Sc₆Rh₂Sn (Immm) by DFT (r2SCAN) => real part of the relative permittivity at 633 nm -1.5, imaginary part of the relative permittivity at 633 nm 18
Ta₆MoPt (I4/mmm) by DFT (r2SCAN) => real part of the relative permittivity at 633 nm -2.7, imaginary part of the relative permittivity at 633 nm 27
Zn2Ga4Al (R-3m) by DFT (r2SCAN) => real part of the relative permittivity at 633 nm -56, imaginary part of the relative permittivity at 633 nm 18
BaNiIrGa (R3m) by DFT (r2SCAN) => real part of the relative permittivity at 633 nm -3.1, imaginary part of the relative permittivity at 633 nm 14
Y₂AgZn₅ (Cmcm) by DFT (r2SCAN) => real part of the relative permittivity at 633 nm -11, imaginary part of the relative permittivity at 633 nm 12
Rh4PtZn5 (P4/mmm) by DFT (r2SCAN) => real part of the relative permittivity at 633 nm -1.6, imaginary part of the relative permittivity at 633 nm 15
Nb₂Ni₃Rh₃ (Pmmm) by DFT (r2SCAN) => real part of the relative permittivity at 633 nm 9.1, imaginary part of the relative permittivity at 633 nm 50
Sr₂Pd₅Si₄ (Cmce) by DFT (r2SCAN) => real part of the relative permittivity at 633 nm -1.8, imaginary part of the relative permittivity at 633 nm 13
WMo₃Cr₄ (Pmmm) by DFT (r2SCAN) => real part of the relative permittivity at 633 nm 5.7, imaginary part of the relative permittivity at 633 nm 35
Ta₅Ga₂C₃ (R-3m) by DFT (r2SCAN) => real part of the relative permittivity at 633 nm 9.4, imaginary part of the relative permittivity at 633 nm 28
Ti₄C₂SbTe (P-6m2) by DFT (r2SCAN) => real part of the relative permittivity at 633 nm -2.3, imaginary part of the relative permittivity at 633 nm 16
LaCrAs₂ (R-3m) by DFT (r2SCAN) => real part of the relative permittivity at 633 nm 9.4, imaginary part of the relative permittivity at 633 nm 17
Fe₆NiGaN₂ (Fm-3m) by DFT (r2SCAN) => real part of the relative permittivity at 633 nm 4.4, imaginary part of the relative permittivity at 633 nm 15
NiZn₅ (Amm2) by DFT (r2SCAN) => real part of the relative permittivity at 633 nm 1.4, imaginary part of the relative permittivity at 633 nm 24
BaIr₂GaSi (P4/nmm) by DFT (r2SCAN) => real part of the relative permittivity at 633 nm 2.7, imaginary part of the relative permittivity at 633 nm 17
NbCu3 (Pmmn) by DFT (r2SCAN) => real part of the relative permittivity at 633 nm 2.8, imaginary part of the relative permittivity at 633 nm 26
Rh₂CuZn₆ (C2/m) by DFT (r2SCAN) => real part of the relative permittivity at 633 nm -5.2, imaginary part of the relative permittivity at 633 nm 17
SrAgGa₃ (I-4m2) by DFT (r2SCAN) => real part of the relative permittivity at 633 nm 8.0, imaginary part of the relative permittivity at 633 nm 22
Ti₂Co (Cmcm) by DFT (r2SCAN) => real part of the relative permittivity at 633 nm 4.7, imaginary part of the relative permittivity at 633 nm 23
Ag₆Au (R-3m) by DFT (r2SCAN) => real part of the relative permittivity at 633 nm -18, imaginary part of the relative permittivity at 633 nm 1.7
Mg₂Au₈Ge (Immm) by DFT (r2SCAN) => real part of the relative permittivity at 633 nm -16, imaginary part of the relative permittivity at 633 nm 18
Pt₂Cu₃Au₂ (C2/m) by DFT (r2SCAN) => real part of the relative permittivity at 633 nm -11, imaginary part of the relative permittivity at 633 nm 18
La2SbO2 (I4/mmm) by DFT (r2SCAN) => real part of the relative permittivity at 633 nm 2.3, imaginary part of the relative permittivity at 633 nm 0.31
SrCuIn₂ (Cmcm) by DFT (r2SCAN) => real part of the relative permittivity at 633 nm 0.22, imaginary part of the relative permittivity at 633 nm 21